{"formula": "amorphous InGaZnO₄", "case": "Ga atom (bonded to 4 O; 2.26 Å from the defect) at interstitial H (charge -1; as a hydroxyl; nearest metals Ga at 2.3 Å, Ga at 2.4 Å, Zn at 2.4 Å, In at 2.6 Å and Zn at 2.7 Å)", "xc": "LAK on r2SCAN geometries", "remark": "such values missed their lab check; a learned potential made the glass; it may ionize in a larger cell; metals trap two of the electrons, and in HSE06 such forms are almost never as stable as charge +1; includes a lasting rearrangement of the glass", "C_Q (e²qQ/h) of ⁷¹Ga [MHz]": -10.4}